Computed values

OFR2 predicts that ordered Sc2Te1.5Se1.5 in C2, no. 5 (remark: doubtful: it includes the strain energy of another functional's geometry) has an energy of mixing from Sc2Te3 and Sc2Se3 in the R-3c structure of 34.74 meV/atom.

AM05 gives Sc4Te5Se in C2 (remark: doubtful: it includes the strain energy of another functional's geometry) an energy of mixing from Sc2Te3 and Sc2Se3 in the R-3c structure of 11.64 meV/atom.